First-principles data

hybrid DFT (HSE06) gives MnI2 (space group C2/m) (+1.6% uniaxial strain along [010]) a largest single-site spin moment (m$_{max}$) of 4.515 Bohr magnetons. In the lab, unstrained MnI2 (CdI2 type, P-3m1) shows an ordered moment of 4.6 μB (for Mn, helimagnetic phase).
PBE+D3(BJ) gives BiSbSeTe$_{2}$ (space group No. 8) a mean atomic volume of 30.5 Å3/atom.
PET-OMAD-S (machine-learned potential) predicts that RbC8 (space group Fddd) (+1.2% uniaxial strain along [010]) has a mean atomic volume of 13.3 Å3/atom.
DFT-PBEsol gives NbTiSr$_{2}$O$_{6}$ (space group No. 123) (+1.6% biaxial strain in the (110) plane, other dimensions held) an avg. NN distance r$_{NN}$ of 2.158 angstrom, a shortest Sr–X distance (X in the first shell) of 2.818 angstrom and a maximum first-shell bond length around strontium of 2.846 angstrom.
DFT-PBEsol gives NbSiC$_{2}$ (space group No. 186) a mass per unit volume of 4.963 g/cm^3, an avg. NN distance r$_{NN}$ of 1.953 angstrom, a unit-cell edge length a of 3.182 angstrom, a cell length c of 11.06 angstrom and an average nearest-neighbor distance at the 4-coordinate Nb site of 2.071 angstrom.
DFT-PBE predicts that Ti2SeS (space group Pmm2) (+2.4% biaxial strain in the (010) plane) has a mean atomic volume of 16.7 Å3/atom.
DFT-PBEsol gives RbBF$_{4}$ (rubidium tetrafluoroborate) (space group No. 63) an effective mass of electrons of 0.63 m0.
DFT-PBEsol gives full-Heusler Co$_{2}$MnGe a unit-cell edge length a of 5.668 angstrom, a mass per unit volume of 8.954 g/cm^3 and an avg. NN distance r$_{NN}$ of 2.454 angstrom. Measurements on Co2MnGe (Fm-3m) find a = 5.743 Å (L2_1 Heusler, bulk).
RPBE gives NiCuIn (space group P3m1) a heat of formation of 0.10 eV/atom.
GFN1-xTB (tight binding) gives SnSi5C6 (space group Cm) (remark: doubtful) an effective mass of electrons of 0.43 m0.
DFT (r2SCAN) gives TiGeO$_{4}$ (space group No. 166) a mean atomic volume of 22.6 Å3/atom.
DFT-PBE gives C11b molybdenum digermanide (-0.5% biaxial strain in the (001) plane) a unit-cell edge length a of 3.317 angstrom, a cell length c of 8.305 angstrom, a mass per unit volume of 8.765 g/cm^3, an avg. NN distance r$_{NN}$ of 2.692 angstrom, a shortest Mo–X distance (X in the first shell) of 2.703 angstrom and a maximum first-shell bond length around molybdenum of 2.809 angstrom. In the lab, unstrained MoGe2 (β, I4/mmm) shows a = 3.313, c = 8.195 Å (X-ray diffraction). In the lab, unstrained MoGe2 (β, MoSi2 type, I4/mmm) shows a density of 8.91 g/cm³ (X-ray).
PET-OMAD-S (machine-learned potential) gives AgCuSn (space group I4/mmm) (-2.4% uniaxial strain along [110]) an energy relative to the unstrained structure of 2.852 meV/atom and a σ (uniaxial, tension positive) of -2.277 GPa.
DFT (r2SCAN) predicts that TiTa (space group Cmmm) has an electronic DOS in a window of about ±0.2 eV centered on the Fermi energy of 1.676 states/eV per atom and a mean magnitude of the group velocity on the Fermi surface of 3.567 10⁵ m/s.
DFT (r2SCAN) gives TiLa$_{3}$O$_{6}$ (space group No. 189) a heat of formation of -3.41 eV/atom.
TPSS gives ZnHgCd$_{2}$S$_{4}$ (space group No. 156) (+1.6% biaxial strain in the (0001) plane, other dimensions held) a hole effective mass m$_{h}$* harmonically averaged over directions of 0.300 m0.
DFT-PBE predicts that BiIn$_{3}$Pd$_{8}$ (space group No. 187) has a heat of formation of -0.40 eV/atom.
PET-OMat-S (machine-learned potential) predicts that ordered Sn$_{0.375}$Ge$_{0.375}$Si$_{0.25}$ (space group No. 156) has a mean atomic volume of 27.3 Å3/atom.
DFT-PBE predicts that Ti$_{3}$SiO$_{8}$ (space group No. 12) (remark: doubtful) has an effective mass of electrons of 0.93 m0.
DFT-PBE gives gamma-zirconium monohydride (space group No. 131) an electronic DOS in a window of about ±0.2 eV centered on the Fermi energy of 0.543 states/eV per atom and a mean magnitude of the group velocity on the Fermi surface of 3.532 10⁵ m/s.
DFT-PBE gives NaLaZr2O6 (space group Pmma) (Pmma order with 67% unlike pairs) a mean atomic volume of 13.8 Å3/atom.
DFT (r2SCAN) predicts that CuInRbKCl$_{6}$ (space group No. 216) has a heat of formation of -1.58 eV/atom.
PET-OMAD-S (machine-learned potential) gives GaAlN2 (space group P3m1) (at 12 GPa) a ΔH relative to R$\bar{3}$m of -134.5 meV/atom.
HSEsol gives Al2PAs (space group P3m1) (+1.5% uniaxial strain along [11-20], other dimensions held) a calculated minimum vertical band gap of 2.877 eV.